Computed values

cubic Hf3N4 (space group I-43d) by SCAN -> second-order elastic constant C33 436 GPa, second-order elastic constant C44 119 GPa, second-order elastic constant C66 119 GPa
cubic silver phosphate (space group P-43n), geometry: r2SCAN by DD-RSH-CAM with spin-orbit coupling -> calculated Eg (direct) 3.24 eV
Au (space group Fm-3m) by LAK -> longitudinal elastic wave velocity 2.59 km s⁻¹, vT 0.838 km s⁻¹, TD 105 K [observed: longitudinal speed of sound = 3.37 km/s, transverse speed of sound = 1200 m/s (293 K, hard drawn), Debye temperature = 164 K (calorimetric, from T-cubed law below 20 K)]
D019 Mn3Ge by r2SCAN -> V/N 14 A^3/atom
beta-magnesium silicide by PBE -> zone-center TO phonon frequency 272 1/cm [observed: zone-centre TO phonon = 278 cm⁻¹ (infrared absorption maximum)]
rhombohedral K2Ca(CO3)2 (space group R-3m) by RPBE -> isotropic modulus of rigidity 16.3 GPa, isotropic Young's modulus 40.9 GPa, Poisson coefficient ν in the isotropic approximation 0.253, second-order elastic constant C11 86.8 GPa, second-order elastic constant C12 22.4 GPa, second-order elastic constant C13 9.9 GPa
CsCl-type GdRh by B3LYP -> local spin moment on Gd 7.10 Bohr magnetons, local spin moment on Rh 0.43 Bohr magnetons
cementite (iron carbide) (space group Pnma) by optB88-vdW -> lattice parameter a 5.015 Å, unit cell dimension b 6.716 Å, unit-cell parameter c 4.477 Å [observed: a = 5.09 Å (oP16, on the paper's own axes)]
β-magnesium molybdate (space group C2/m), geometry: r2SCAN by RPA -> cohesive energy E_coh 5.30 eV atom⁻¹
demicheleite-(Cl) (bismuth sulfochloride) (space group Pnma), geometry: r2SCAN-rVV10 by LAK -> calculated Eg (direct) 2.50 eV [observed: band gap = 1.89 eV (SbSI type)]
tetragonal pentaniobium trisilicide (space group I4/mcm) by optB86b-vdW -> lattice parameter a 6.581 Å, unit-cell parameter c 11.872 Å [observed: a = 10.01, c = 5.07 Å (β, tetragonal)]
orthorhombic Cu2CdSiS4 (space group Pmn21) by r²SCAN-L -> calculated band gap 1.2 eV [observed: band gap = 2.45 eV (orthorhombic)]